Calculated properties

Al$_{4}$Ca in I4/mmm, antisite mixing between the sublattices, degree of long-range order η = 0.75, 1 for perfect order, 0 for a random alloy; r2SCAN on PBEsol geometries (remark: the lattice partly rebuilt itself on relaxing; a cell changed shape, which a film might not allow); density of states at the Fermi level: 0.34 states/(eV atom); excess energy per atom over the defect-free crystal: 0.098 eV atom⁻¹
monoclinic hafnium oxide, Mg atom occupying a Hf lattice site neighboring interstitial H, ground-state configuration in each charge state; hybrid DFT (HSE06) (remark: not checked against measurements); ΔV$_{rel}$ (q = -1, E$_{F}$ = E$_{V}$): 1.1 Å^3; V$_{rel}$ (q = -1, E$_{F}$ = CBM): 1.0 Å^3; ∂E^f/∂ε$_{biax}$, (001) plane, tensile ε > 0, q = -1, E$_{F}$ = VBM: -38 meV/%; first derivative of the defect formation energy with respect to tensile strain, [100] uniaxial stress, q = -1, Fermi level pinned at the top of the valence band: -63 meV/%
SiBr2CH3 adsorbed on Si-terminated tetragonal WSi2(112); optB88-vdW//rev-vdW-DF2 (remark: the same calculation in rev-vdW-DF2 missed its lab check; some starts fell apart, so it may be short-lived); formation energy referenced to gas-phase CH$_{4}$, SiH$_{4}$, HBr and H$_{2}$: -2.80 eV
ruthenium (Ru) in Fm$\bar{3}$m, Rh substituting for Ru at the (111) coherent twin boundary; DFT (r2SCAN); net atomic charge of Rh from Bader analysis, site nearest the fault plane: -0.22 e; d$_{NN}$(Rh), site closest to fault plane: 2.666 Å; Bader charge on Rh in the bulk-like region far from the fault: -0.23 e; nearest-neighbor distance of Rh far from the fault: 2.692 Å; relaxation volume far from the fault: 0.2 Å^3
Si(111), with one H on each top Si atom, then modified (added H: 1.7 per nm²), recoil ejection of SiH from the surface, T = 0 K, supercell area 1.15 nm², outward normal recoil of the whole SiH species, with its Si atom 1.50 Å deeper than the topmost atom and 3 Si–Si bonds to the surface; PBEsol on r2SCAN geometries (remark: the same calculation in r2SCAN missed its lab check on differences between elements' cohesive energies); frozen-geometry removal energy E$_{rem}$ of neutral SiH: 7.14 eV
asymmetric Σ3 (441)/(225)[1$\bar{1}$0] tilt grain boundary in CsCl-type RuAl; r2SCAN + Landauer transport (remark: this method missed its lab check on pure metals' clean boundaries; may not be converged); specific resistance: 1.49 fΩ m²; average electron reflection coefficient, incident from the (441) grain: 67.1 %; average electron reflection coefficient, incident from the (225) grain: 66.7 %; area-normalised Landauer conductance, G/A: 0.4492 ×10¹⁵ S/m²
Cl-terminated Si$_{0.5}$Ge$_{0.5}$(100)-(2×1) (one Cl per dimer atom), reaction Cl* + SiH2Cl2 → H* + SiHCl3, 1.22 nm² surface unit cell; ωB97M-V//r2SCAN+rVV10 (remark: not checked against measurements; one random arrangement of the alloy); reaction energy from the separated reactants to the adsorbed products: -0.69 eV; E(separated products) − E(separated reactants): -0.33 eV; gaseous product desorption energy: 0.36 eV
InGaZnO$_{4}$ in the amorphous state, Zn atom (with a share of the trapped electrons; neighbours O at 2.02, 2.04 and 2.05 Å; nearest metal In at 2.52 Å; 3.48 Å from the defect) at interstitial H (charge -1; as a hydroxyl; nearest metals Zn at 2.6 Å, Ga at 2.7 Å, In at 2.7 Å, Zn at 2.8 Å and Ga at 2.8 Å); HSE06 ΔSCF on r2SCAN geometries (remark: not checked against measurements; a learned potential made the glass; metals trap two of the electrons, and in HSE06 such forms are almost never as stable as charge +1; without the cell's charged background, about 0.2 eV higher per unit of positive charge); Zn 2p core-level binding energy shift relative to the Zn average in the defect-free film: 0.20 eV
a-Al$_{2}$O$_{3}$/a-In$_{3}$GaZn$_{2}$O$_{8}$ stack, O vacancy with added 2 H (charge +3; spin moment 1 μB; 1.9 Å into the amorphous In3GaZn2O8 from the interface; nearest its centre are O at 1.1 Å, H at 1.2 Å and H at 1.3 Å) in a stack; PBEsol on HSE06 geometries (remark: atoms' shifts narrowly missed their lab check; one small model of the interface; includes a wider rearrangement of the stack; the passivant doesn't stay bonded at the defect); initial-state shift in the 3d binding energy of one indium atom caused by the defect centered 2.8 Å away: 1.20 eV; initial-state shift in the 3d binding energy of one indium atom caused by the defect centered 3.2 Å away: 0.59 eV; initial-state shift in the 3d binding energy of one indium atom caused by the defect centered 3.4 Å away: 0.70 eV; initial-state shift in the 1s binding energy of one oxygen atom caused by the defect centered 3.4 Å away: 0.83 eV; initial-state shift in the 1s binding energy of one oxygen atom caused by the defect centered 3.5 Å away: 0.46 eV; initial-state shift in the 2p binding energy of one aluminum atom caused by the defect centered 3.5 Å away: 0.49 eV
tungsten (W) in Pm$\bar{3}$n, substitutional Cu dopant, lowest-energy inequivalent site; PBEsol on r2SCAN geometries (remark: not checked against measurements); Cu defect formation energy (reference: elemental bulk Cu): 1.10 eV
MoO + H⁺ + 2e⁻ channel in the electron ionization of gas-phase Mo(O)H; CCSD(T)//ωB97X-D3(BJ) (remark: not checked against measurements; some of this molecule's thresholds have a large triples correction); thermodynamic energy threshold E$_{thr}$ at 0 K: 16.57 eV
interstitial N in a stack of a-Al$_{2}$O$_{3}$ between Mo(110) electrodes, O-enriched by 6.2 per nm², separation of 1.3 Å from the electrode's top atomic plane facing interface 1, areal concentration 8.9×10¹³ cm⁻²; DFT (r2SCAN) (remark: one site in one model; the defect moves or rebonds away from this site; only its sign was checked against measurements); shift in electron barrier height (positive if the EWF increases): 0.36 eV